When LaNiGe2(010) surface (Pnma) (10.5 Å thick film) is calculated with HSE06 (remark: doubtful: it includes the strain energy of another functional's geometry), the surface energy is 1.16 J m⁻².
When the (100) surface of RbO2F2 (C2/m) (10.0 Å film) is calculated with MS-B86bl (remark: doubtful: it includes the strain energy of another functional's geometry), the surface energy is 0.12 J m⁻².
We ran vdW-DF-cx on the (010) surface of Ti3InN (C2/m) (6.2 Å film) (remark: doubtful: it includes the strain energy of another functional's geometry) and found that its surface energy is 2.01 J m⁻².
When the (10-10) surface of Ti5V7 (P-3m1) (8.6 Å film) is calculated with PET-OMat-S (machine-learned potential), the surface energy is 1.90 J m⁻².
We ran EAM (force field) on FePdNi(100) surface (I4mm) (3.9 Å thick film) and found that its surface energy is 1.88 J m⁻².
We ran PBEsol on the (110) surface of MoNi2Al (P4/mmm) (3.8 Å film) and found that its surface energy is 2.22 J m⁻².
When ordered Mg0.5Cd0.5Se0.5Te0.5(010) surface (Cc) (4.4 Å thick film) is calculated with r²SCAN+D3(BJ)-ATM, the surface energy is 0.38 J m⁻².
We ran r²SCAN+SOC on ordered Cd0.8Zn0.2S0.8Te0.2(100) surface (I-4m2) (8.3 Å thick film) (remark: doubtful: it includes the strain energy of another functional's geometry) and found that its surface energy is 0.38 J m⁻².
When the (010) surface of AgCuO2 (P21/c) (9.8 Å film) is calculated with r²SCAN+D4+SOC (remark: doubtful: it includes the strain energy of another functional's geometry), the surface energy is 1.48 J m⁻².
We ran PBEsol on RbBaBr3(100) surface (Pmmn) (12.2 Å thick film) and found that its surface energy is 0.22 J m⁻².
When Co4PdNi(11-20) surface (P3m1) (5.1 Å thick film) is calculated with r2SCAN, the surface energy is 2.17 J m⁻².
We ran r2SCAN on the (100) surface of NbPt6Ni2 (C2/m) (22.0 Å film) and found that its surface energy is 1.90 J m⁻².
We ran HISS on KAg2PSe4(100) surface (I-42m) (10.3 Å thick film) (remark: doubtful: it includes the strain energy of another functional's geometry) and found that its surface energy is 0.17 J m⁻².
We ran PBEsol+SOC on HfTiNiSi3(010) surface (Amm2) (3.7 Å thick film) and found that its surface energy is 1.82 J m⁻².
We ran rVV10 on the (111) surface of L12 Fe3Ni (Pm-3m) (8.0 Å film) (remark: doubtful: it includes the strain energy of another functional's geometry) and found that its surface energy is 2.40 J m⁻².
When KAuO2(100) surface (Cmcm) (4.3 Å thick film) is calculated with WC (remark: doubtful: it includes the strain energy of another functional's geometry), the surface energy is 0.20 J m⁻².
We ran r²SCAN+rVV10 on CaNiSi2(11-20) surface (P63/mmc) (5.8 Å thick film) and found that its surface energy is 1.36 J m⁻².
When HfNb2Sn(010) surface (P21/m) (3.6 Å thick film) is calculated with r2SCAN, the surface energy is 2.00 J m⁻².
We ran mBEEF on the (010) surface of InGa2BAs4 (Cm) (9.8 Å film) (remark: doubtful: it includes the strain energy of another functional's geometry) and found that its surface energy is 0.42 J m⁻².
We ran PET-MAD-S 1.6 (machine-learned potential) on Zr2RuGe2(100) surface (P4/mbm) (16.1 Å thick film) and found that its surface energy is 2.09 J m⁻².
When BaCaZnBi2(100) surface (Cmc21) (7.1 Å thick film) is calculated with vdW-DF3-opt1 (remark: doubtful: it includes the strain energy of another functional's geometry), the surface energy is 0.72 J m⁻².
We ran HSE12s on Mg4Zr5(100) surface (I4/mmm) (18.8 Å thick film) (remark: doubtful: it includes the strain energy of another functional's geometry) and found that its surface energy is 1.55 J m⁻².
When the (11-20) surface of MoCrC (P3m1) (7.3 Å film) is calculated with r2SCAN, the surface energy is 3.14 J m⁻².
We ran r2SCAN on ZrCuSn(11-20) surface (P-6m2) (6.6 Å thick film) and found that its surface energy is 1.53 J m⁻².